First-principles data

half-Heusler HfPtGe (No. 216), +1.2% uniaxial strain along [001] by DFT-LDA → volume per atom 18.6 Å³/atom
SrHg₃Ga (No. 107) by MACE-MPA-0 (machine-learned potential) → volume per atom 27.0 Å³/atom
Sr3PBr3 (Pm-3m) by DFT (PBEsol) → volume per atom 32.9 Å³/atom
CaLa₂SiN (No. 123) by HISS → average DOS within approximately ±0.2 eV of the Fermi level 0.309 states/eV per atom
TaB2F8 (C2/m) by rVV10 → formation energy -2.37 eV atom⁻¹
Ag₂Sb (No. 15) by SevenNet-l3i5 (machine-learned potential) (remark: doubtful: it relaxed to a cell whose proportions differ from the given one's by over 8%) → volume per atom 21.1 Å³/atom
PbGe₅ (No. 115) by HSE06 hybrid DFT → bulk modulus 59 GPa
MgAg₂Al₂ (No. 12), at 1.5 GPa by SCAN+rVV10 → volume per atom 16.8 Å³/atom
Ba₄H₄At₃Cl (No. 107) by DFT (PBEsol) → formation energy -1.33 eV atom⁻¹
RuB2-type OsB₂, -1% biaxial strain in the (001) plane by TPSS → average DOS within approximately ±0.2 eV of the Fermi level 0.197 states/eV per atom, total energy per atom referenced to zero strain 4.209 meV/atom, mean biaxial stress (tension positive) -7.349 GPa
HgBe₅S₃Se₃ (No. 156) by DFT (PBEsol) → elastic stiffness c13 42.21 GPa, elastic stiffness c33 179.6 GPa, elastic stiffness c44 40.18 GPa, Poisson's ratio (Voigt–Reuss–Hill average) 0.259, longitudinal sound speed in the polycrystalline material 5.458 km/s, transverse elastic wave velocity in the polycrystal 3.112 km/s
KVCl₆ (No. 148), on the lattice of RbVCl6 by r2SCAN meta-GGA (remark: without LO-TO splitting) → top zone-centre optical mode 345 cm⁻¹
CaFeOSe (P21) by r2SCAN meta-GGA → unit-cell edge length a 3.900 angstrom, b lattice parameter 5.894 angstrom, c-axis lattice parameter 6.831 angstrom, crystallographic density Dx 4.212 g/cm3, average nearest-neighbor distance ⟨dNN⟩ 2.165 angstrom, conventional unit-cell parameter β 106.5 degrees
TaIrRhZn (No. 119) by PET-OMat-S (machine-learned potential) (remark: without LO-TO splitting) → top zone-centre optical mode 192 cm⁻¹
InAl₅P₃N₃ (No. 156) by r2SCAN meta-GGA (remark: without LO-TO splitting) → top zone-centre optical mode 750 cm⁻¹
ordered Cs₁.₅Rb₀.₅Se (No. 115) by DFT-LDA → frequency of the lowest Γ-point optical mode (negative values denote imaginary frequencies) 37.15 cm⁻¹
Rb₂LiGaF₆ (No. 225) by HSE12 → computed VBM–CBM gap 9.53 eV
ZnInGaTe₂S₂ (No. 1) by r2SCAN meta-GGA → volume per atom 27.3 Å³/atom
Ti₃Ag₂NiGaAl₂ (No. 38) by HSE06 hybrid DFT → volume per atom 15.5 Å³/atom
Pt₃TeS₅ (No. 8) by rev-vdW-DF2 (remark: doubtful: it includes the strain energy of another functional's geometry) → formation energy -0.43 eV atom⁻¹
GaInNAs (Pmn21) by r2SCAN+rVV10 → volume per atom 18.6 Å³/atom
Cd₂Zn₃SSe₄ (No. 8) by DFT-LDA → computed VBM–CBM gap 0.67 eV
MgCu₄In (No. 216) by PET-OMat-S (machine-learned potential) → formation energy -0.12 eV atom⁻¹
PB3O6 (C2) by HSE06 hybrid DFT → computed minimum direct energy gap 6.142 eV
Ba3Mg2CdO6 (C2) by HSE06 hybrid DFT → maximum zone-centre phonon frequency ω_max of the modelled cell 621.1 cm⁻¹, ΔE_mix vs. P3121 BaMgO₂ and P3121 BaCdO₂ 2.356 meV/atom
IrRu (I41/amd) by HSE03 → computed VBM–CBM gap 0.00 eV
Mo₄W₃Al (No. 47) by MACE-MPA-0 (machine-learned potential) → bulk modulus 286 GPa
B₄AlSb₃As₂ (No. 44), +2.25% uniaxial strain along [001] by HSE06 hybrid DFT → computed VBM–CBM gap 0.00 eV
Sc₂TaNbO₈ (No. 3) by DFT (PBEsol) (remark: without LO-TO splitting) → top zone-centre optical mode 812 cm⁻¹
AlB2-type ScB₂ by DFT (PBEsol) → unit-cell edge length a 3.127 angstrom, c-axis lattice parameter 3.483 angstrom, crystallographic density Dx 3.749 g/cm3, average nearest-neighbor distance ⟨dNN⟩ 2.039 angstrom [lab value: a = 3.146, c = 3.517 Å (AlB2 type), density 3.67 g/cm³ (hexagonal)]
Ni3Cu (R-3m) by DFT (PBEsol) (remark: doubtful: it relaxed to a cell whose proportions differ from the given one's by over 8%) → volume per atom 10.6 Å³/atom
YBS3 (C2/m), +2.25% biaxial strain in the (001) plane by DFT (PBEsol) → computed VBM–CBM gap 1.05 eV